Simulation summary

At the r²SCAN level, the (001) surface of CdZnSb3As (space group P41) shows a surface energy of 0.32 J/m².
According to r²SCAN, the tetragonal NdNiSb$_2$(001) surface (space group P4/nmm, no. 129) (nonmagnetic calculation) has a surface energy of 0.82 J/m².
According to r²SCAN, the (0001) surface of Ti5HgB8 (space group R-3m) has a surface energy of 1.83 J/m².
According to r²SCAN, the tetragonal Mg$_4$Hg$_2$Si(101) surface (space group P4/mmm, no. 123) has a surface energy of 0.68 J/m².